DFT results

AsH3 adsorbate on the clean (111) surface of nickel, coverage 1.20 per nm², intact / r2SCAN+rVV10 (remark: at best metastable, as a reacted form is lower in r2SCAN+rVV10) / length of the shortest adsorbate-to-surface As-Ni bond: 2.26 Å / maximum change in As–H bond length upon adsorption: -0.006 Å